According to HSE06 on r²SCAN geometries, 4H-SiC (P63mc) with Ti on 2.78% of the Si sites (1.3×10²¹ cm⁻³) (periodic array of neutral dopants, site beside 4 C (quasi-cubic), at the undoped r2SCAN lattice, site symmetry 3m, no spin-orbit coupling) (remark: not checked against measurements; another form is close in energy, and other methods may prefer it) has an average energy of the second-lowest Ti d state in the conduction band above the valence-band edge of 3.82 eV, a minimum energy of the second-lowest Ti d band within the conduction band, measured from the valence-band edge of 3.49 eV, a top of the second-lowest Ti d level in the conduction band above the valence band edge of 4.09 eV, an occupancy of the next-lowest Ti d level in the conduction band of 0.0 % and a share on Ti of the second-lowest Ti d level in the conduction band of 64 %.